Calculated properties

Compound; Space group; System; Functional; Remark; Largest atomic spin magnetic moment [μ_B]
Gd2ZrO5; Cmcm, No. 63; (001) surface plane, 16.3 Å thick film; HSEsol; -; 6.911
Co2V2O7; C2/m, No. 12; (010) surface plane, 8.5 Å thick film; r²SCAN+rVV10; -; 2.609
CaCr2O6; C2/m; -; DFT-PBEsol; -; 0.962
Li2FeAlO4; Pmn21, No. 31; -; PBEsol+U; -; 4.057
Cs2ReFBr5; I4mm, No. 107; (100) surface plane, 11.2 Å thick film; DFT (r2SCAN); not the ground state; 1.619
perovskite KVF3; Pm-3m; -; vdW-DF-C09; not the ground state; 2.670
cubic CsVF3; -; -; TASK; -; 2.793
NiSnO3; R3c, No. 161; -; mBEEF; -; 1.634